Computed values

## amorphous indium zinc oxide with an atomic In:Zn ratio of 5:1, Zn atom (bonded to 4 O and 1 H; to 4 O without the defect; 1.85 Å from the defect) at interstitial H (charge -1; as H on metal; nearest metals In at 1.8 Å, Zn at 1.9 Å, In at 2.8 Å, Zn at 2.9 Å and In at 2.9 Å)
r²SCAN results
remark: not checked against measurements; a learned potential made the glass; usually not the lowest form at this charge; without the cell's charged background, about 0.2 eV higher per unit of positive charge; with the core hole its sign may differ
ΔEB(Zn 1s, initial state) with respect to the pristine-film Zn average: 0.35 eV
initial-state Zn 1s core-level binding energy shift relative to the same atom in the defect-free structure: 0.16 eV

## the aqueous cleavage of the Al-O bond of AlCl2(H2O)-OAl(OH)2(H2O) (a cluster model of Al2O3) by H2O2 (keeping its O-O bond), 3 further explicit waters, etchant at 1 mol/L, a path on which the metal first binds the new group
ωB97M-V/SMD//B3LYP-D4 results
remark: this method missed its lab check; the metal has fewer neighbors than in many solids, so may react far more easily than its film; the metal may hold too few waters; ωB97M-V's barriers on metals are below measured ones; forms with a further bridge, which can be much lower, were left out
gas-phase electronic term ΔE‡_gas of the Gibbs energy of activation at 25 °C: 106.9 kJ mol⁻¹
solvation contribution to the Gibbs free energy of activation (implicit solvent, 25 °C): -51.9 kJ mol⁻¹
ΔZPVE term in ΔG‡ (25 °C): -2.3 kJ mol⁻¹
thermal enthalpy part of the Gibbs energy barrier at 25 °C: -0.3 kJ mol⁻¹
−TΔS contribution to ΔG‡ at 25 °C: 0.5 kJ mol⁻¹

## adsorbed cyclo[C(CH3)CH2CH2CH2CH] on Al-terminated ZrAl3(110) in the D0₂₃ structure
detailed balance with unit sticking on r²SCAN+rVV10//rev-vdW-DF2 results
remark: the same calculation in rev-vdW-DF2 missed its lab check on binding energies
log10 of the rate constant for desorption in s⁻¹ at 200 °C: 9.2
log10 of the rate constant for desorption in s⁻¹ at 300 °C: 10.7
log10 of the rate constant for desorption in s⁻¹ at 400 °C: 11.8

## elementary step Ir(acac)(CO)2* → Ir(acac)(CO)* + CO* on the iridium (111) surface predosed with 23.0 B per nm², 1.61 nm² cell, acac: acetylacetonate
harmonic transition-state theory on rev-vdW-DF2 results
remark: this method missed its lab check on clean surfaces' barriers; the layer has a lower arrangement that the search missed; the barrier may be far too high, as the path may not begin at the reactant's lowest pose; the surface itself rearranges; the search may have missed a lower arrangement of the layer; may be too fast, as any rise to the separated fragments isn't counted
log10(kf/s⁻¹) at 200 °C: 6.8
log10(kf/s⁻¹) at 300 °C: 8.1
log10(kf/s⁻¹) at 400 °C: 9.1
common logarithm of the reaction probability per molecule striking the surface from the gas at 300 °C: 0.0

## HfB2 (P6/mmm), lanthanum diffusion via vacancies, on Hf's site, paired with a vacancy of Hf
RPBE on r²SCAN geometries results
remark: not checked against measurements; activation energies built on it missed their lab check
migration energy in the (001) plane: 6.02 eV
upper bound on the migration barrier for three-dimensional diffusion: 9.25 eV
E_saddle,max (solute hops) − E_min (solute–vacancy pair): 3.52 eV

## one Re atom on suspended single-layer 1H-MoTe2 containing one Mo vacancy, where it lands, in a periodic sheet of 62 atoms
r²SCAN+rVV10 results
energy of the highest occupied state referenced to the atom-side vacuum level: -4.77 eV
LUMO level, with the atom-side vacuum level as zero: -4.35 eV

## gaseous GaH2(NH2), name: amidodihydridogallium
binary-encounter-Bethe (BEB) theory on G0W0 levels//ωB97X-D3(BJ) results
remark: not checked against measurements
total electron-impact ionization cross section Q_ion(10 eV): 0.00974 Å²
total electron-impact ionization cross section Q_ion(12 eV): 0.331 Å²
total electron-impact ionization cross section Q_ion(15 eV): 1.19 Å²
total electron-impact ionization cross section Q_ion(20 eV): 2.69 Å²
total electron-impact ionization cross section Q_ion(30 eV): 4.71 Å²
total electron-impact ionization cross section Q_ion(50 eV): 6.38 Å²

## AlN:Mg,Zr (8.33 and 8.33 cat%, respectively), layered hexagonal structure with the layers fixed flat, clamped to the wurtzite phase's (0001) plane at -2% biaxial strain, one quasi-random Al40Mg4Zr4N48 cell
r²SCAN+rVV10 results
N effective coordination number: 3.3
mean N bond length: 1.811 Å

## hydroxylated (101) face of α-cristobalite SiO2 with 4.9 OH nm⁻² present as single silanols, band of the skeletal bend at C bonded to O and Ru (mixed with the skeletal bend at Ru bonded to seven C and O; antisymmetric Ru-C stretch of C bonded to O and Ru; the 2nd highest in wavenumber of 3 such; one mode per cell) at the reacting site before the step O-Ru(C5H5)(CO)2* + H2O → O-Ru(OH)(CO)2* + CpH (earlier: RuCpEt(CO)2 binds at O-H and loses Et as C2H6), 1.6 nm² cell
PBEsol results
remark: not checked against measurements
infrared intensity per cell for polarization perpendicular to the surface: 0.2 km/mol

## a-HfO2 (6.7 OH/nm²), band of the Hf-O stretch of OH bonded to Hf and Mo (mixed with the skeletal bend at Mo bonded to Cl and four O; Hf-O stretch of O bonded to Hf and Mo; one mode per cell) at the reacting site after the step O-H* + MoO2Cl2 → O-MoO2Cl* + HCl, 1.2 nm² cell
PBEsol results
remark: one small patch, and a learned potential made the glass; the product may have lower forms
d_avg of the bonds involved in the stretching mode: 2.266 Å

## β-Si3N4(0001) surface terminated with 6.0 OH and 6.0 NH per nm², band of the O-H stretch of hydrogen-bonded OH bonded to Si (the higher in wavenumber of 2 such; 2 modes per cell) at the reacting site after the step O-H* + Hf(NMe2)4 → O-Hf(NMe2)3* + HNMe2, 1.5 nm² cell
r²SCAN+rVV10 results
remark: such values missed their lab check in r2SCAN+rVV10; the product may have lower forms
minimum harmonic wavenumber among the band's modes: 3520 cm⁻¹
position of the band's highest-lying mode in the harmonic approximation: 3525 cm⁻¹

## F-terminated Si(100)-(2×1) (one F per dimer atom), etch step (*Si)2(*SiF)SiF + CF2(g) → (*Si)(*SiF)SiF-CF2-*Si (CF2 inserting into the Si-Si back bond), 1.18 nm² cell
r²SCAN+rVV10 results
product Si–C bond length (shorter of the two newly formed bonds): 1.89 Å
interatomic distance of the longer newly formed Si-C bond in the product: 1.96 Å

## amorphous indium zinc oxide with an atomic In:Zn ratio of 1:2, Zn atom (neighbours O at 1.95, 1.96 and 2.02 Å; H at 1.62 Å; nearest metal Zn at 2.65 Å; 1.62 Å from the defect) at an O vacancy holding one H (charge -1; as H on metal; the missing O was bonded to 3 Zn; nearest metals Zn at 1.7 Å, Zn at 1.7 Å, Zn at 2.8 Å, Zn at 3.1 Å and In at 3.1 Å)
HSE06 ΔSCF on r²SCAN geometries results
remark: not checked against measurements; a learned potential made the glass; it may ionize in a larger cell; metals trap two of the electrons, and in HSE06 such forms are almost never as stable as charge +1; includes a lasting rearrangement of the glass; without the cell's charged background, about 0.2 eV higher per unit of positive charge
ΔEB(Zn 2p) with respect to the pristine-film Zn average: 0.21 eV

## amorphous indium gallium oxide with an atomic In:Ga ratio of 2:1, O atom (bonded to 1 In and 2 Ga; to 2 In and 2 Ga without the defect; 3.16 Å from the defect) at two interstitial H from a split H2 (charge 0; as one H on metal and a hydroxyl; the metals nearest to either H are In at 1.7 Å, Ga at 2.5 Å, In at 2.7 Å, In at 2.8 Å and In at 3.0 Å)
r²SCAN results
remark: not checked against measurements; a learned potential made the glass; with the core hole its sign may differ
ΔEB(O 1s, initial state) with respect to the pristine-film O average: 0.03 eV
initial-state O 1s core-level binding energy shift relative to the same atom in the defect-free structure: -0.33 eV

## gaseous InMe2(OPh), name: dimethyl(phenoxo)indium
binary-encounter-Bethe (BEB) theory on G0W0 levels//ωB97X-D3(BJ) results
remark: not checked against measurements
Maxwell-averaged electron ionisation rate coefficient ⟨σv⟩ at Te = 2 eV: 1.1e-15 m³/s
Maxwell-averaged electron ionisation rate coefficient ⟨σv⟩ at Te = 3 eV: 7.2e-15 m³/s
Maxwell-averaged electron ionisation rate coefficient ⟨σv⟩ at Te = 5 eV: 4.1e-14 m³/s
Maxwell-averaged electron ionisation rate coefficient ⟨σv⟩ at Te = 10 eV: 2e-13 m³/s

## amorphous gallium zinc oxide with an atomic Ga:Zn ratio of 5:1, O atom (bonded to 2 Ga and 2 Zn at 1.87 to 2.22 Å), defect-free, quenched sample 5
r²SCAN with semicore states results
remark: such values missed their lab check; a learned potential made the glass; the sign means little, as η is near 1
¹⁷O quadrupole coupling C_Q (eQV_zz/h): -3.34 MHz

## parallel bilayer of WSi2N4 in AbBcBbA AbBcBbA stacking, under a vertical pressure of 8 GPa, sites lettered from the bottom, anions in capitals
LDA results
remark: not checked against measurements
energy (enthalpy) relative to AbBcBbA BcCaCcB stacking: 212.89 meV per unit cell
vertical distance between the nearest atomic planes of adjacent layers: 2.974 Å

## polar o-Hf0.5Zr0.5O2 co-doped with cation-site La (6.25%) and anion-site H (3.12%), stress-free, one quasi-random Hf15Zr15La2O62H2 cell, uniform polarization reversal through the tetragonal structure
HSE06 on r²SCAN+rVV10 geometries results
theoretical band gap Eg (at the transition state): 5.63 eV

## diffusion of the pair of substitutional Sn and a vacancy on Ni sites along the (011) twin boundary in MnP-type NiSi
PBEsol results
remark: not checked against measurements; the defect's lowest form includes an antisite, and might come apart; a path might leave an antisite behind
migration barrier along [100]: 1.80 eV
migration barrier along [01-1]: 2.51 eV
migration barrier along the easiest direction, referenced to bulk: -0.66 eV
migration barrier in the easiest direction minus the bulk's, plus the segregation energy: -1.36 eV

## second transition state for In–As bond cleavage in In(OH)2(H2O)-AsH2 (InAs cluster model) by HF in aqueous solution, 6 further explicit waters, etchant at 1 mol/L, a path on which the metal first binds the new group; at this point: In-F forms
ωB97M-V/SMD//B3LYP-D4 results
Wiberg bond index of the In–As bond to the leaving group: 0.62
IAO net charge q(In) of the central atom: 1.43 e
IAO charge on the leaving As: 0.35 e
WBI of the forming In–F bond: 0.07

## Ga2O3 (amorphous), Ga atom (neighbours O at 1.88, 1.91 and 1.91 Å; nearest metal Ga at 3.00 Å; 3.88 Å from the defect) with the most spin in its sphere at an O vacancy holding one H (charge 0; as H on metal; the missing O was bonded to 3 Ga; nearest metals Ga at 1.9 Å, Ga at 2.1 Å, Ga at 2.1 Å, Ga at 3.1 Å and Ga at 3.6 Å)
HSE06 on r²SCAN geometries results
remark: a learned potential made the glass; this form is never the stable one in HSE06
s-channel spin population in the atom's projector augmented-wave sphere: 0.224 electrons
p-projected spin density integrated over the atomic PAW sphere: 0.095 electrons
nd↑ − nd↓ in the atom's PAW sphere: 0.007 electrons

## H3PO4-mediated Si–O bond scission in the SiO2 model cluster Si(OSiH3)F2-OSiH3 in water, 6 further explicit waters, etchant at 1 mol/L, associative path
r²SCAN-D4/SMD//B3LYP-D4 results
remark: this method missed its lab check; the change with temperature is unreliable
log10 k (Eyring, per bond, k in s⁻¹, 80 °C, 1 M etchant): 1.7
log10 k (Eyring, per bond, k in s⁻¹, 160 °C, 1 M etchant): 1.6

## H_O in a-InGaSnZnO (In:Ga:Sn:Zn = 2:1:1:2)
HSE06 (relaxed in HSE06) results
remark: a learned potential made the glass; not checked against measurements; leaves out levels buried in the valence band; some of its traps are shallow in r2SCAN, and may ionise in a larger cell
site-to-site standard deviation of the filled Kohn-Sham defect level, q = -1: 0.33 eV

## underdense amorphous InGaZnO4 of density 5.24 g/cm³, In atom (neighbours O at 2.11, 2.13, 2.13, 2.16 and 2.21 Å; nearest metal Zn at 3.02 Å; 6.9 Å from the defect) at an O vacancy holding one H (charge 0; as H on metal; the missing O was bonded to 2 Ga and 1 Zn; nearest metals Ga at 1.8 Å, Ga at 1.8 Å, In at 3.0 Å, Zn at 3.1 Å and Zn at 4.0 Å)
HSE06 on r²SCAN geometries results
remark: not checked against measurements; a learned potential made the glass; this method's Ga and In couplings were 30 to 70% too small in two measured radicals; the isotropic part lacks core polarization; this form is never the stable one in HSE06
isotropic hyperfine constant A_iso of ¹¹⁵In: 32.7 MHz
principal ¹¹⁵In hyperfine coupling constant of least magnitude: 32.0 MHz
principal ¹¹⁵In hyperfine coupling constant of intermediate magnitude: 32.1 MHz
principal ¹¹⁵In hyperfine coupling constant of greatest magnitude: 34.1 MHz

## hydrogen interstitial defect in a-Ga-Zn-O, Ga/Zn = 1/1, 162-atom sample no. 5
HSE06 (relaxed in HSE06) + transition-state theory with r²SCAN prefactors results
remark: a learned potential made the glass; the activation energy is too high, to judge by measurements
log10 D (cm²/s) at 100 °C, q = +1: -15.0
log10 D (cm²/s) at 200 °C, q = +1: -12.2

## otherwise clean GaSb(110), reaction CH3* + H* → CH4(g) (recombinative desorption) at two bonded surface atoms (Ga-CH3 and Sb-H), 1.58 nm² cell
r²SCAN+rVV10 results
remark: this method missed its lab check on barriers
reaction barrier: 1.34 eV
reverse reaction barrier relative to the adsorbed product state: 1.87 eV

## GaF3(01-12) with one added GaF3 unit, ligand transfer F* + SiCl2(CH3)2 → Cl* + SiFCl(CH3)2, which hands Cl to the added Ga atom (originally bonded to 6 F), 2.01 nm² cell
r²SCAN+rVV10 results
remark: not checked against measurements
ΔE of the deepest bound state found vs. the separated reactants: -2.14 eV

## 4H-SiC (P63mc), substitutional magnesium on the silicon site neighboring antisite carbon on the silicon sublattice, 4H polytype, charge -1, spin 1/2, on the quasi-cubic site of Si and the quasi-cubic site of Si, about C1 symmetry, nucleus: Si with 4 C at 1.86 to 1.93 Å, 1.93 Å from the atom with the most spin, mean of 2 alike
r²SCAN on HSE06 geometries results
spin-up minus spin-down electron count in the atom's Voronoi cell: 0.002 electrons

## amorphous phase of In-Ga-Zn-O with 2:3:1 cation stoichiometry, random O atom, defect-free
LAK with a full core hole on r²SCAN geometries results
remark: such values missed their lab check; a learned potential made the glass
mean O K-edge NEXAFS onset of the 4 sites having 3 Ga as bonded neighbours (threshold of 0.25 Mb, spectra broadened by 1 eV and calibrated to the experimental peak of ZnO): 533.07 eV
onset energy of oxygen K-shell absorption (0.25 Mb crossing, 1 eV spectral broadening, calibrated with the measured ZnO peak, average of the 9 atoms with bonds to 2 In and 1 Ga): 531.86 eV
onset energy of oxygen K-shell absorption (0.25 Mb crossing, 1 eV spectral broadening, calibrated with the measured ZnO peak, average of the 3 atoms with bonds to 2 In and 2 Ga): 532.27 eV
6-site average of the K-shell photoabsorption threshold Eth of O in a coordination environment of 2 In, 1 Ga and 1 Zn (0.25 Mb crossing, 1 eV smearing, calibrated to the experimental ZnO peak position): 531.93 eV
onset energy of oxygen K-shell absorption (0.25 Mb crossing, 1 eV spectral broadening, calibrated with the measured ZnO peak, average of the 13 atoms with bonds to 1 In and 2 Ga): 532.30 eV
4-site average of the K-shell photoabsorption threshold Eth of O in a coordination environment of 1 In, 2 Ga and 1 Zn (0.25 Mb crossing, 1 eV smearing, calibrated to the experimental ZnO peak position): 532.57 eV

## gaseous Pd(OH)(hfac)⁻, doublet, anion of: (hexafluoroacetylacetonato)(hydroxo)palladium
ωB97X-D3(BJ) results
zero-point energy EZP: 2.143 eV

## the fourth intermediate in the aqueous cleavage of the Si-O bond of Si(OH)F2-OSi(OH)3 (a cluster model of SiO2) by two HF, 3 further explicit waters, etchant at 1 mol/L, its parts already together, associative path; at this point: adduct
B3LYP-D4/C-PCM results
Si–O(leaving group) distance: 1.909 Å

## interstitial-type O defect near the interface of an orthorhombic HfO2(100) layer on non-crystalline SiO2, 4.8 Å into the amorphous SiO2 from interface 1, bonded to 2 Si at charge 0, bonded to 2 Si at charge -2, Fermi level at the VBM of orthorhombic HfO2, against O2 molecules
HISS results
remark: one site in one model; the defect moves or rebonds away from this site; not checked against measurements
E^f (q = 0): 1.88 eV